Computed values

Zr on Hf's site in monoclinic HfO2 in P21/c (in its lowest form at each charge) was studied in HSE (remark: not checked against measurements), where its ΔEf (q = 0) at a hydrostatic volume change ΔV/V0 = -1.5% equals 8 meV, its ΔEf (q = 0) at a hydrostatic volume change ΔV/V0 = +1.5% equals -9 meV, its change in defect formation energy at -2% biaxial strain in the (001) plane for charge state 0 equals 16 meV, its change in defect formation energy at +2% biaxial strain in the (001) plane for charge state 0 equals -18 meV, its ΔEf (q = 0) at -1% strain under uniaxial stress along [100] equals 2 meV and its ΔEf (q = 0) at +1% strain under uniaxial stress along [100] equals -3 meV.

the gas-phase reaction ZnMe(NC4H8) → ZnMe + NC4H8 (NC4H8: pyrrolidino) was studied in a collision-limit estimate on PBE0-D3(BJ) (remark: not checked against measurements), where its log10 k∞ (s⁻¹), upper bound, 200 °C equals -11.3, its log10 k∞ (s⁻¹), upper bound, 300 °C equals -6.1 and its log10 k∞ (s⁻¹), upper bound, 400 °C equals -2.4.